{"formula": "gaseous SiMe3(SH)", "case": "name: trimethyl(sulfanyl)silane", "xc": "ωB97M-V//ωB97X-D3(BJ)", "remark": "not checked against measurements", "vertical ionization energy [eV]": 9.29, "first adiabatic ionization energy [eV]": 8.98}
{"formula": "gaseous FeBr2", "case": "name: iron dibromide", "xc": "r²SCAN-D4//ωB97X-D3(BJ)", "remark": "not checked against measurements", "vertical ionization energy [eV]": 9.32, "first adiabatic ionization energy [eV]": 9.20, "EA_v [eV]": 2.18, "AEA [eV]": 2.18, "vertical electron detachment energy of the anion [eV]": 2.26}
{"formula": "gaseous Li(allyl)", "case": "name: (allyl)lithium", "xc": "CCSD(T)//ωB97X-D3(BJ)", "remark": "not checked against measurements", "vertical ionization energy [eV]": 6.84, "first adiabatic ionization energy [eV]": 6.45}
{"formula": "gaseous c-C3H6", "case": "name: cyclopropane", "xc": "ωB97M-V//ωB97X-D3(BJ)", "vertical ionization energy [eV]": 10.86, "first adiabatic ionization energy [eV]": 9.70}
{"formula": "gaseous Si(NEt2)2", "case": "name: bis(diethylamido)silicon", "xc": "r²SCAN-D4//ωB97X-D3(BJ)", "remark": "not checked against measurements", "vertical ionization energy [eV]": 7.09, "first adiabatic ionization energy [eV]": 6.83}
{"formula": "gaseous ZnMe(NCO)", "case": "name: (isocyanato)(methyl)zinc", "xc": "r²SCAN-D4//ωB97X-D3(BJ)", "remark": "not checked against measurements; an electronic state is unsure", "vertical ionization energy [eV]": 10.14}
{"formula": "gaseous (COF)2", "case": "name: oxalyl fluoride", "xc": "CCSD(T)//ωB97X-D3(BJ)", "vertical ionization energy [eV]": 12.58, "first adiabatic ionization energy [eV]": 12.14, "AEA [eV]": 1.34}
{"formula": "gaseous BFI2", "case": "name: fluorodiiodoborane", "xc": "ωB97M-V//ωB97X-D3(BJ)", "vertical ionization energy [eV]": 9.72}
{"formula": "gaseous Zr(NMe2)", "case": "name: (dimethylamido)zirconium", "xc": "ωB97M-V//ωB97X-D3(BJ)", "remark": "not checked against measurements; a ground state's spin is unsure", "vertical ionization energy [eV]": 5.84, "adiabatic ionisation potential (AIP) for forming the rearranged cation [eV]": 5.74, "AEA [eV]": 0.42}
{"formula": "gaseous SiF2(NH2)2", "case": "name: diaminodifluorosilane", "xc": "ωB97M-V//ωB97X-D3(BJ)", "remark": "not checked against measurements", "vertical ionization energy [eV]": 10.76, "first adiabatic ionization energy [eV]": 9.74}
{"formula": "gaseous SiMe3(OiPr)", "case": "name: isopropoxytrimethylsilane", "xc": "r²SCAN-D4//ωB97X-D3(BJ)", "remark": "not checked against measurements", "vertical ionization energy [eV]": 8.99, "first adiabatic ionization energy [eV]": 8.72}
{"formula": "gaseous YI2", "case": "name: yttrium diiodide", "xc": "CCSD(T)//ωB97X-D3(BJ)", "remark": "not checked against measurements", "vertical ionization energy [eV]": 6.52, "first adiabatic ionization energy [eV]": 6.51, "AEA [eV]": 1.85}